Calculated properties

| crystal | space group | functional | result |
|---|---|---|---|
| Si3As2Se3 | Cmc2_1 | r²SCAN+rVV10 | net magnetic moment μ 0.00 μB per atom |
| NbO2(CO2) | R-3m | r²SCAN+rVV10 | heat of formation -1.88 eV/atom |
| nickel sulfate | Cmcm | r²SCAN+U | bulk modulus 94 GPa |
| Ti3Si | P4_2/n | DFT (PBEsol) | bulk modulus 139 GPa |
| Rb2MgBr4 | I4/mmm | AFQMC on cohesion (with the RPA's size correction) | E_coh (AFQMC) 3.18 eV/atom; proportion of the cohesion energy arising from correlation effects 27 % |
| Na6Li5Cu3SnTe9 | C2221 | HSEsol | heat of formation -0.81 eV/atom |
| Mn2CrSiC | Cmcm | DFT (PBEsol) | G 118 GPa; Young modulus 306 GPa |
| TiHf2O5 | P-1 | r²SCAN+U | heat of formation -3.46 eV/atom |